Formula, Theory, Remark, "Formation energy referenced to gas-phase CH₄, NH₃ and H₂ [eV]"
adsorbed CH₂C(CH₂)NH₂ on Si-terminated CoSi₂(111), r2SCAN+rVV10//rev-vdW-DF2, the same calculation in rev-vdW-DF2 missed its lab check, 2.44